Simulation summary

formula & case & theory & remark & initial-state O 1s core-level binding energy shift relative to the O average in the defect-free film [eV] & change in the atom's initial-state O 1s binding energy on introducing the defect [eV] \\
\hline
amorphous form of InGaZnO4 & O atom (bonded to 1 In and 3 Ga; 3.83 Å from the defect) at interstitial H (charge -1; as H on metal; nearest metals Zn at 1.6 Å, Ga at 1.7 Å, Zn at 3.0 Å, Zn at 3.2 Å and Ga at 3.3 Å) & r²SCAN & not checked against measurements; a learned potential made the glass; usually not the lowest form at this charge; without the cell's charged background, about 0.2 eV higher per unit of positive charge; with the core hole its sign may differ & -0.19 & 0.07 \\